Task: estimate the HISS+SOC result for stannite Ag2CdGeSe4 (100) (#121) (8.8 Å thin film).
Answer: theoretical E_g 1.50 eV

Task: estimate the HSE06 result for the V-Pt compound V7Pt (#139).
Answer: theoretical E_g 0.00 eV

Q: What does HSE06 give for the Ca-Cd-Bi compound Ca2CdBi2 (#36)?
A: The theoretical E_g is 0.40 eV.

Q: What does HSE06 give for GaB4As4Sb (#82)?
A: The theoretical E_g is 1.60 eV.

Q: What does MVS give for a (10-10)-oriented surface of scandium vanadium boride ScV2B6 (#191) (4.5 Å thin film)?
A: The theoretical E_g is 0.00 eV.

Q: What does HSE12 give for a (100)-oriented surface of Nb-W-Rh compound Nb6WRh (#139) (4.6 Å thin film)?
A: The theoretical E_g is 0.00 eV.

Task: estimate the HSE06 result for a thin (101)-oriented layer of Ta-Cu compound TaCu (thickness ≈ 10 Å, indexed as {221} in the underlying cubic cell).
Answer: theoretical E_g 0.00 eV

Q: What does r2SCAN+D3(BJ) give for a free-standing 2D crystal of AlPSiS (#156) (1L nanosheet)?
A: The theoretical E_g is 2.21 eV.